{"compound": "Sc2SiTe", "space_group": "R-3m, #166", "method": "r²SCAN+SOC", "N(E) within ~0.2 eV of E_F [states/eV per atom]": 0.155, "average Fermi velocity [10⁵ m/s]": 5.681}
{"compound": "Rh3V2Mg", "space_group": "P4/mmm, #123", "method": "DFT (r2SCAN)", "atomic volume [Å^3/atom]": 14.0}
{"compound": "chalcopyrite copper indium sulfide", "system": "substitutional vanadium on the In site, 1 in 8", "method": "r²SCAN+D3(BJ)", "energy of substitution [eV]": -0.50}
{"compound": "Ba2Au3Si", "space_group": "Pmm2", "system": "Ag substituting for Au (next to 2 Si), 1 in 12", "method": "DFT (r2SCAN)", "N(E) within ~0.4 eV of E_F [states/eV per atom]": 0.527}
{"compound": "AgBiW2O8 (silver bismuth tungstate)", "space_group": "C2/m, #12", "system": "neutral H interstitial, 24-atom cell", "method": "hybrid DFT (HSE06)", "remark": "doubtful: the result may have an error that comes from the set-up or the analysis", "largest local spin magnetic moment μ_spin [μB]": 0.422}
{"compound": "(100)-oriented MgBa2F6 surface", "space_group": "I4/mmm, #139", "system": "4.0 Å film", "method": "hybrid DFT (HSE06)", "surface energy γ [J/m²]": 0.34}
{"compound": "CuAl2-type In2Ag", "system": "substitutional Bi on the Ag site, 1 in 8", "method": "DFT (PBEsol)", "energy of substitution [eV]": 0.94}
{"compound": "Ni4CuAl3", "space_group": "P4/mmm", "method": "mBEEF", "calculated VBM–CBM gap [eV]": 0.00}
{"compound": "AlGa2In4P7", "space_group": "R3m, #160", "method": "DFT (r2SCAN)", "unit-cell parameter a [Å]": 4.039, "c-axis length [Å]": 69.52}
{"compound": "(10-10)-oriented AlCu2Ba surface", "space_group": "R-3m, #166", "system": "12.3 Å film", "method": "PET-OMAD-S (machine-learned potential)", "surface energy γ [J/m²]": 1.02}
{"compound": "NiCu4Al5", "space_group": "P4/mmm", "system": "(101) surface, 8.7 Å film", "method": "r²SCAN+rVV10", "surface energy γ [J/m²]": 1.82}
{"compound": "Cu5Pt7", "space_group": "Pmm2, #25", "system": "neutral H interstitial, 36-atom cell, Cu-rich", "method": "PET-OMat-S (machine-learned potential)", "formation energy [eV]": 0.30}